DFT results

Within r2SCAN, an O₂Si≡Si• centre near the SiO<sub>2</sub>/Si(110) interface (1.4 Å into the amorphous SiO2 from interface 1, total charge 0, reaction: Si• + H2O → Si-OH + H) (remark: one path at one site in one model; the released atom ends up bonded, not free; an end point may not be fully relaxed; more than one step, with one saddle converged; the path dips below its start; not checked against measurements) is found to have a ΔE‡ (forward) of 0.44 eV. Within HSE06, an O vacancy near the interface of amorphous SiO2 on amorphous InGaZnO4 (model 2) (5.3 Å into the amorphous SiO2 from interface 2, total charge 0, reaction: Si-Si + H2 → Si-H + H-Si) (remark: one path at one site in one model; may include a change elsewhere in the stack; not checked against measurements) is found to have a ΔE‡ (forward) of 1.61 eV, a reverse barrier of 3.49 eV and an energy change of the reaction (products minus reactants) of -1.88 eV. Within RPBE, an As dangling bond (backed by one Al, one Ga and one In) near the interface of Al2O3 on As-terminated In0.5Ga0.5As(001) (1.0 Å into the In0.5Ga0.5As from interface 2, the lower As-terminated (001) face of In0.5Ga0.5As against Al2O3, total charge 0, reaction: As• + NH3 → As-NH2 + H) (remark: one path at one site in one model; the bonds that change differ from those named; the released atom ends up bonded, not free; not checked against measurements) is found to have a ΔE‡ (forward) of 0.97 eV, a reverse barrier of 1.22 eV and an energy change of the reaction (products minus reactants) of -0.25 eV. an S vacancy near the interface of h-BN on monolayer MoS2 (1.5 Å into the monolayer MoS2 from interface 1, total charge +1, reaction: H in the S vacancy → the vacancy + H on a nearby anion) was studied in r2SCAN+rVV10 (remark: one path at one site in one model; may include a change elsewhere in the stack; not checked against measurements), where its ΔE‡ (forward) equals 1.68 eV, its reverse barrier equals 1.13 eV and its energy change of the reaction (products minus reactants) equals 0.55 eV. an N dangling bond (backed by two Si) near the interface of Si3N4 on the polar faces of GaN (4.8 Å into the amorphous Si3N4 from interface 2, the N face, (000-1), of GaN against Si3N4, total charge 0, reaction: N• + H2 → N-H + H) was studied in HISS (remark: one path at one site in one model; not checked against measurements), where its ΔE‡ (forward) equals 0.17 eV, its reverse barrier equals 0.68 eV and its energy change of the reaction (products minus reactants) equals -0.51 eV. Within HISS, a regular Zn-O bond near the interface of amorphous Al2O3 on amorphous InGaZn4O7 (0.1 Å into the amorphous InGaZn4O7 from interface 2, total charge 0, reaction: Zn-O + H2 → Zn-H + H-O) (remark: one path at one site in one model; not checked against measurements) is found to have a ΔE‡ (forward) of 1.00 eV, a reverse barrier of 1.22 eV and an energy change of the reaction (products minus reactants) of -0.22 eV. Within HISS, a Si dangling bond (back-bonded to two Ge and one Si) near the HfO<sub>2</sub>/SiO<sub>2</sub>/Si<sub>0.75</sub>Ge<sub>0.25</sub>(001) interface with Si<sub>0.75</sub>Ge<sub>0.25</sub> strained to Si (0.6 Å into the Si0.75Ge0.25 from interface 4, the lower (001) face of Si0.75Ge0.25 against SiO2, total charge 0, reaction: Si• + H2O → Si-OH + H) (remark: one path at one site in one model; the released atom ends up bonded, not free; may include a change elsewhere in the stack; not checked against measurements) is found to have a ΔE‡ (forward) of 1.34 eV, a reverse barrier of 1.49 eV and an energy change of the reaction (products minus reactants) of -0.15 eV. an O vacancy near the interface of Hf0.5Zr0.5O2/SiO2 on Si(001) (1.1 Å into the amorphous Hf0.5Zr0.5O2 from interface 2, the first interface of SiO2 with Hf0.5Zr0.5O2, total charge +1, reaction: H in the O vacancy → the vacancy + H on a nearby anion) was studied in HISS (remark: one path at one site in one model; not checked against measurements), where its ΔE‡ (forward) equals 3.23 eV, its reverse barrier equals 0.59 eV and its energy change of the reaction (products minus reactants) equals 2.64 eV. Within HISS, a Si dangling bond (backed by three Si) near the interface of HfSiO4 on Si(001) (0.6 Å into the Si from interface 1, the upper (001) face of Si against HfSiO4, total charge 0, reaction: Si-H → bare Si + H in a nearby bond) (remark: one path at one site in one model; the same calculation in HSE06 missed its lab check) is found to have a ΔE‡ (forward) of 2.82 eV, a reverse barrier of 1.12 eV and an energy change of the reaction (products minus reactants) of 1.70 eV. an O vacancy near the interface of amorphous HfO2 on amorphous InGaZnO4 (0.1 Å into the amorphous InGaZnO4 from interface 2, total charge +1, reaction: H in the O vacancy → the vacancy + H on a nearby anion) was studied in HSE06 (remark: one path at one site in one model; not checked against measurements), where its ΔE‡ (forward) equals 1.28 eV. A Si dangling bond (backed by two Si and one Ge, a centre of the Pb family) near the interface of SiO<sub>2</sub> layer on Si<sub>0.5</sub>Ge<sub>0.5</sub>(001) strained to match silicon in-plane (0.9 Å into the Si0.5Ge0.5 from interface 1, total charge 0, reaction: Si• + H2 → Si-H + H) was studied in HSE06 (remark: one path at one site in one model; the released atom ends up bonded, not free; the reactants have a lower arrangement; this method missed its lab check), where its ΔE‡ (forward) equals 1.13 eV. Within HISS, an O vacancy near the interface of Al2O3 on Ga-terminated GaAs(001) (5.8 Å into the amorphous Al2O3 from interface 1, the upper cation-terminated (001) face of GaAs against Al2O3, total charge +1, reaction: H in the O vacancy → the vacancy + H on a nearby anion) (remark: one path at one site in one model; an end point may not be fully relaxed; not checked against measurements) is found to have a ΔE‡ (forward) of 2.46 eV, a reverse barrier of 0.43 eV and an energy change of the reaction (products minus reactants) of 2.02 eV. Within r2SCAN, a regular O atom near the interface of amorphous Al2O3 on ZnO(11-20) (1.7 Å into the amorphous Al2O3 from interface 1, total charge +1, reaction: O-H → H on another O, sought towards the channel's middle) (remark: one path at one site in one model; not checked against measurements) is found to have a ΔE‡ (forward) of 0.20 eV, a reverse barrier of 0.09 eV and an energy change of the reaction (products minus reactants) of 0.10 eV. Within HISS, a near-interface Si dangling-bond defect backed by one N and two C at nitrided SiO<sub>2</sub> on 4H-SiC(11-20) (0.6 Å into the 4H-SiC from interface 1, total charge 0, reaction: Si• + NH3 → Si-NH2 + H) (remark: one path at one site in one model; the bonds that change differ from those named; not checked against measurements) is found to have a ΔE‡ (forward) of 1.40 eV, a reverse barrier of 0.47 eV and an energy change of the reaction (products minus reactants) of 0.93 eV. a regular Hf-O bond near the interface of amorphous HfO2 on amorphous InGa3Zn2O8 (1.6 Å into the amorphous HfO2 from interface 2, total charge 0, reaction: Hf-O + H2 → Hf-H + H-O) was studied in RPBE (remark: one path at one site in one model; not checked against measurements), where its ΔE‡ (forward) equals 0.87 eV, its reverse barrier equals 0.29 eV and its energy change of the reaction (products minus reactants) equals 0.58 eV. an O vacancy near the interface of amorphous Al2O3 on amorphous SiO2 (6.1 Å into the amorphous SiO2 from interface 1, total charge 0, reaction: among the atoms of Si-Si + H2, a step that breaks H-H and forms Si-H and Si-H) was studied in HISS (remark: one path at one site in one model; a more direct path may be much lower; may include a change elsewhere in the stack; not checked against measurements), where its ΔE‡ (forward) equals 1.04 eV and its reverse barrier equals 4.29 eV. Within r2SCAN+rVV10, trivalent Si center back-bonded to two N atoms and one O atom near the Si(001)/Si<sub>4</sub>O<sub>5</sub>N<sub>2</sub> interface (4.1 Å into the amorphous Si4O5N2 from interface 1, total charge 0, reaction: Si-H + H2O → Si-OH + H2) (remark: one path at one site in one model; an end point may not be fully relaxed; more than one step, with one saddle converged; not checked against measurements) is found to have a ΔE‡ (forward) of 0.04 eV and a reverse barrier of 1.95 eV. O vacancy in the vicinity of the a-InGa<sub>3</sub>Zn<sub>2</sub>O<sub>8</sub>/a-Al<sub>2</sub>O<sub>3</sub> interface (5.1 Å into the amorphous Al2O3 from interface 2, total charge 0, reaction: the O vacancy + H2 → 2 H on its cations) was studied in HISS (remark: one path at one site in one model; the reactants have a lower arrangement; not checked against measurements), where its ΔE‡ (forward) equals 0.88 eV and its energy change of the reaction (products minus reactants) equals -1.19 eV. a Si dangling bond (backed by three Si) near the interface of SiO2 on Si0.75Ge0.25(001) strained to Si (0.8 Å into the Si0.75Ge0.25 from interface 2, total charge 0, reaction: Si• + H2 → Si-H + H) was studied in LC-ωPBE (remark: one path at one site in one model; the released atom ends up bonded, not free; an end point may not be fully relaxed; the same calculation in HSE06 missed its lab check), where its ΔE‡ (forward) equals 1.15 eV. regular O site near the interface between amorphous In<sub>3</sub>GaZn<sub>2</sub>O<sub>8</sub> and amorphous Al<sub>2</sub>O<sub>3</sub> on top of it (0.6 Å into the amorphous In3GaZn2O8 from interface 2, total charge +1, reaction: O-H → H on another O, sought towards the channel's middle) was studied in r2SCAN (remark: one path at one site in one model; not checked against measurements), where its ΔE‡ (forward) equals 0.21 eV, its reverse barrier equals 0.57 eV and its energy change of the reaction (products minus reactants) equals -0.35 eV. Within HISS, a Ga dangling bond (backed by three N) near the interface of SiO2 on the polar faces of GaN (0.7 Å into the GaN from interface 1, the Ga face, (0001), of GaN against SiO2, total charge 0, reaction: Ga-H + H2O → Ga-OH + H2) (remark: one path at one site in one model; the molecule starts bonded to another atom; an end point may not be fully relaxed; more than one step, with one saddle converged; not checked against measurements) is found to have a ΔE‡ (forward) of 2.93 eV. Within r2SCAN, a single O vacancy in the near-interface region of an amorphous Al<sub>2</sub>O<sub>3</sub>/(-201)-oriented β-Ga<sub>2</sub>O<sub>3</sub> structure (0.7 Å into the amorphous Al2O3 from interface 2, total charge +1, reaction: H in the O vacancy → the vacancy + H on a nearby anion) (remark: one path at one site in one model; not checked against measurements) is found to have a ΔE‡ (forward) of 2.45 eV. Within r2SCAN, a regular In-O bond near the interface of amorphous HfO2 on amorphous InGaZn4O7 (0.7 Å into the amorphous InGaZn4O7 from interface 2, total charge 0, reaction: In-O + H2 → In-H + H-O) (remark: one path at one site in one model; not checked against measurements) is found to have a ΔE‡ (forward) of 1.45 eV, a reverse barrier of 1.31 eV and an energy change of the reaction (products minus reactants) of 0.14 eV. three-coordinated Si defect (2 × Si, 1 × O neighbors) near the interface of Si(001) with Al<sub>2</sub>O<sub>3</sub> (0.6 Å into the Si from interface 1, the upper (001) face of Si against Al2O3, total charge 0, reaction: Si-H → H in one of that atom's back bonds) was studied in HSE06 (remark: one path at one site in one model; this method missed its lab check), where its ΔE‡ (forward) equals 2.06 eV, its reverse barrier equals 0.08 eV and its energy change of the reaction (products minus reactants) equals 1.98 eV.